Computed values

- rubidium tetrachloroferrate(III) [I41/a]: r2SCAN+rVV10 E$_f$ -1.60 eV/atom